Compound & Symmetry & System & Functional & Remark & Isotropic part of the ¹¹⁵In hyperfine interaction [MHz] & ¹¹⁵In dipolar hyperfine coupling T (A∥ = A_iso + 2T) [MHz] \\
\hline
bixbyite In2O3 & Ia-3 & Al on the In site next to Mo on the In site (Al_In–Mo_In), charge +1, spin 1, on the In site with 6 O at a mean 2.18 Å and the In site with 6 O at a mean 2.19 Å, about C1 symmetry, nucleus: In with 6 O at 2.12 to 2.26 Å, 3.3 Å from the atom with the most spin & PBEsol on HSE06 geometries & not a gapped ground state in this method; the isotropic part lacks core polarization & 198 & 1.52 \\